Relaxed structures from a DFT study of Al on Y's site next to Zr on Y's site in Y2O3 (Ia-3); on the Y site with 6 O at a mean 2.28 Å and the Y site with 6 O at a mean 2.28 Å

They can include metastable forms, forms that only their symmetry keeps from distorting, and reference structures, such as a clean host or a free molecule. Many lattices were held, and may come from another functional. Learned potentials proposed many of the starting structures, and made any amorphous part.

A supercell with the defect (1 Al, 96 O, 62 Y and 1 Zr atoms, net moment 1 μB), relaxed in HSE06:
160
Lattice="0 -10.6089 -10.6089 -10.6089 10.6089 0 10.6089 0 -10.6089" pbc="T T T"
Y 5.29 -5.285 -21.21
O 6.801 -6.691 -20.167
O 1.111 -0.72 -20.095
O 9.636 -9.238 -19.805
Y 7.595 -5.294 -18.555
Y -2.357 -0.005 -18.479
Y 5.274 -2.627 -18.228
Y 0.016 2.645 -18.199
O 9.218 -6.356 -17.406
O 3.895 -4.245 -17.42
O 1.377 1.102 -17.38
O 6.337 -6.784 -17.288
O 0.958 -3.911 -17.311
O -1.127 -1.507 -17.303
O 6.764 -3.912 -16.96
O 3.902 -1.362 -16.921
O -1.501 1.374 -16.947
Y 2.577 -2.939 -16.012
Y 7.941 -7.61 -15.905
Y 5.271 -5.285 -15.913
Y -2.66 -2.343 -15.889
Y 0.051 -0.062 -15.95
Y 2.663 2.308 -15.896
O 3.797 -6.713 -14.865
O 9.114 -3.924 -14.887
O -3.858 1.372 -14.87
O -1.502 -3.974 -14.845
O 1.49 -1.387 -14.809
O 4.249 -3.804 -14.545
O -4.265 -1.5 -14.524
O 6.398 -1.474 -14.501
O 1.053 1.479 -14.528
O -1.053 3.819 -14.535
O 3.842 -9.654 -14.391
O 6.666 -6.353 -14.413
O 1.373 -4.259 -14.437
O -1.383 -1.077 -14.422
O 3.95 1.052 -14.399
Y 5.276 -7.964 -13.605
Y 0 -2.672 -13.595
Y 2.993 -5.288 -13.277
Y -3.006 -0.006 -13.265
Y 2.306 0.004 -13.253
Y -2.309 5.314 -13.269
Y -2.283 -5.362 -13.242
Y 7.674 -0.049 -13.216
Y -5.312 -2.654 -12.914
Y 5.296 -2.65 -12.925
Y 0.001 2.657 -12.919
Y 0.069 -8.053 -12.843
O -6.729 -0.951 -12.206
O 1.374 -6.373 -12.102
O -3.923 -4.276 -12.105
O 6.698 -4.24 -12.096
O 3.931 -1.031 -12.084
O -1.387 1.049 -12.108
O 1.384 4.275 -12.101
O 4.281 -6.77 -11.992
O -1.043 -3.862 -11.98
O 1.041 -1.498 -11.974
O -4.27 1.492 -11.995
O 6.462 1.49 -11.968
O 4.271 3.817 -11.98
O -1.028 6.832 -12.005
O 1.806 -9.209 -11.928
O 3.816 -3.918 -11.659
O -1.488 3.946 -11.654
O -1.459 -6.788 -11.635
O -3.848 -1.383 -11.647
O 6.787 -1.379 -11.644
O 1.484 1.389 -11.645
Y -8.041 -2.209 -10.684
Y 2.696 -7.628 -10.621
Y 0.009 -5.333 -10.602
Y -2.657 -3.011 -10.617
Y 2.656 -2.306 -10.611
Y -5.343 0.03 -10.609
Y -0.002 0 -10.616
Y 5.311 -0.001 -10.602
Y -2.657 2.312 -10.617
Y 2.645 3.015 -10.61
Y -5.292 5.311 -10.609
Y -0.005 5.348 -10.608
Y -2.639 7.624 -10.61
Y 7.981 2.274 -10.541
Al 10.232 0.008 -10.264
O 1.492 -3.942 -9.573
O -1.488 -1.389 -9.582
O 3.82 1.388 -9.567
O -3.807 3.926 -9.558
O 1.48 6.781 -9.581
O -1.498 9.336 -9.617
O -6.795 1.388 -9.547
O -6.447 -1.47 -9.255
O 1.048 -6.827 -9.234
O -4.265 -3.802 -9.234
O 4.273 -1.485 -9.233
O -1.047 1.491 -9.242
O 1.031 3.85 -9.238
O -4.246 6.803 -9.23
O -1.386 -4.274 -9.123
O 1.384 -1.049 -9.119
O -3.93 1.036 -9.136
O 6.684 1.057 -9.081
O -6.674 4.263 -9.122
O 3.913 4.27 -9.12
O -1.373 6.401 -9.118
Y 0.001 -2.665 -8.321
Y -5.312 2.637 -8.293
Y 5.287 2.669 -8.292
Y 0.07 8.069 -8.282
Y 2.309 -5.318 -7.961
Y -2.305 -0.008 -7.977
Y 3.005 -0.006 -7.965
Y -2.976 5.308 -7.957
Y 2.272 5.33 -7.964
Y -7.715 -0.034 -7.935
Y -0.002 2.654 -7.623
Y -5.308 7.936 -7.61
O -3.908 -1.039 -6.802
O 1.381 1.042 -6.809
O -1.38 4.236 -6.785
O -6.683 6.331 -6.793
O -3.96 9.544 -6.766
O 1.048 -3.814 -6.694
O -1.041 -1.509 -6.703
O -6.367 1.474 -6.68
O 4.254 1.483 -6.664
O -4.25 3.794 -6.675
O 3.806 -1.397 -6.37
O -1.481 1.363 -6.367
O 1.497 3.891 -6.353
O -3.819 6.668 -6.352
O -9.116 3.933 -6.342
Y -0.005 -5.302 -5.313
Y -2.658 -2.303 -5.316
Y -5.282 0.01 -5.299
Y 0.007 -0.021 -5.346
Y 2.635 2.278 -5.307
Y -2.634 2.973 -5.295
Y -5.29 5.283 -5.302
Y 0.007 5.264 -5.285
Y -7.942 7.596 -5.316
Y -5.333 10.573 -5.289
O 1.569 -1.32 -4.277
O -3.759 1.364 -4.206
O -6.773 3.92 -4.241
O 1.052 1.381 -3.899
O -1.01 3.72 -3.88
O -6.337 6.789 -3.93
O -1.354 -1.033 -3.836
O -3.904 4.242 -3.811
O -9.221 6.358 -3.833
Y 0.018 -2.637 -3.024
Y -5.271 2.644 -2.978
Zr 2.282 -0.015 -2.663
Y -7.603 5.314 -2.652
O -9.409 9.149 -1.616
O -1.15 0.779 -1.164
O -6.808 6.73 -1.05
